Calculated properties

RPBE on r2SCAN geometries gives Pt<sub>Al</sub> in Ru<sub>2</sub>Al<sub>3</sub> in I4/mmm (lowest-energy inequivalent site) (remark: not checked against measurements) a defect formation energy of dissolved Pt, chemical potentials fixed by bulk Pt and bulk Al of 1.32 eV.
PBEsol on r2SCAN geometries predicts that one Ni atom incorporated in the a-SiC:H network with 42% H (q = -1, E<sub>F</sub> = E<sub>g</sub>/2 above the VBM, average of the lowest-energy sites of all cells) (remark: not checked against measurements; the glass is a bond-switching model) has a heat of solution relative to bulk Ni of 1.44 eV and a solution energy (atomic Ni reference) of -4.02 eV.
DD-PBE0 on r2SCAN geometries gives interstitial Ni in a-SiOₓ with stoichiometry parameter x = 1.5 (charge state q = 0, lowest-energy site per supercell, averaged over supercells) (remark: not checked against measurements; the glass is a bond-switching model) a solution energy (atomic Ni reference) of -0.90 eV.
r²SCAN predicts that Au on Ni's site in Ni2Al3 in P-3m1 (remark: not checked against measurements) has a defect formation energy of dissolved Au, chemical potentials fixed by bulk Au and bulk Ni of 0.72 eV.
PBEsol on r2SCAN geometries gives interstitial Mn in NbB2 in P6/mmm (remark: not checked against measurements; it pushes an atom of B off its site) a heat of solution of Mn from bulk manganese of 5.77 eV.
RPBE on r2SCAN geometries predicts that Rh<sub>Ta</sub> in TaC (tantalum(IV) carbide) in Fm-3m (chemical-potential range limited by precipitation of the pure elements or by vacancies forming spontaneously, without other compounds as competing phases) (remark: not checked against measurements) has a heat of solution of bulk rhodium at the Ta-rich limit of 2.76 eV and a heat of solution of bulk rhodium at the C-rich limit of 2.34 eV.
r2SCAN+rVV10 on r2SCAN geometries gives an extra La atom in amorphous SiO2 of ordinary density, built by bond switching (charge +1, Fermi level at mid-gap, mean over cells' lowest sites) (remark: not checked against measurements; the glass is a bond-switching model) a heat of solution relative to bulk La of -1.66 eV and a solution energy (atomic La reference) of -5.88 eV.
RPBE on r2SCAN geometries predicts that Mn<sub>Ni</sub> in Ni<sub>2</sub>Si (dinickel silicide) in Pnma (most stable of the symmetry-inequivalent sites, chemical-potential limits from the pure elements or the onset of spontaneous vacancies, other compounds neglected) (remark: not checked against measurements) has a heat of solution of bulk manganese at the Ni-rich limit of 0.58 eV and a heat of solution of bulk manganese at the Si-rich limit of -0.19 eV.
r²SCAN predicts that a single interstitial Hf atom in a-Si<sub>3</sub>N<sub>4</sub> (charge state q = 0, lowest-energy site per supercell, averaged over supercells) (remark: not checked against measurements; a learned potential made the glass; the guest binds to a flaw of the glass in some cells) has a heat of solution relative to bulk Hf of -0.70 eV and a solution energy (atomic Hf reference) of -7.06 eV.
PBEsol on r2SCAN geometries gives an extra Ag atom in amorphous Al2O3 (charge 0, mean over cells' lowest sites) (remark: not checked against measurements; a learned potential made the glass; the glass settled further in some cells) a heat of solution relative to bulk Ag of 2.58 eV and a solution energy (atomic Ag reference) of -0.50 eV.
HSE06 on r2SCAN geometries predicts that interstitial Rh in a-SiOₓ with stoichiometry parameter x = 1.5 (q = +1, E<sub>F</sub> = E<sub>g</sub>/2 above the VBM, average of the lowest-energy sites of all cells) (remark: not checked against measurements; the glass is a bond-switching model; the glass settled further in some cells) has a solution energy (atomic Rh reference) of -2.94 eV.
optB86b-vdW on r2SCAN geometries predicts that Ru<sub>Au</sub> in AuAl<sub>2</sub> (gold dialuminide) in Fm-3m (remark: not checked against measurements) has a defect formation energy of dissolved Ru, chemical potentials fixed by bulk Ru and bulk Au of 0.17 eV.
optB86b-vdW on r2SCAN geometries gives Sb<sub>Au</sub> in Au (gold) in Fm-3m (remark: not checked against measurements) a heat of solution of Sb from bulk antimony of 0.34 eV.
r²SCAN predicts that In<sub>C</sub> in MoC (molybdenum monocarbide) in P-6m2 (chemical-potential range limited by precipitation of the pure elements or by vacancies forming spontaneously, without other compounds as competing phases) (remark: not checked against measurements) has a heat of solution of bulk indium at the Mo-rich limit of 8.92 eV and a heat of solution of bulk indium at the C-rich limit of 9.35 eV.
optB86b-vdW on r2SCAN geometries predicts that Be<sub>Si</sub> in TiSi<sub>2</sub> (titanium disilicide) in Fddd (chemical-potential range limited by precipitation of the pure elements or by vacancies forming spontaneously, without other compounds as competing phases) (remark: not checked against measurements) has a heat of solution of bulk beryllium at the Ti-rich limit of 0.29 eV and a heat of solution of bulk beryllium at the Si-rich limit of 1.11 eV.
PBE0-D3(BJ) on r2SCAN+rVV10 geometries gives one N2 molecule in glassy InGaZnO<sub>4</sub> (lowest-energy interstitial site of one cell, centre 1.25 Å from the nearest pristine host atom, shortest contact with the host N···In 2.45 Å) (remark: not checked against measurements; a learned potential made the glass; bonds of the glass change) an insertion energy (from the gas phase, negative when bound) of 1.26 eV.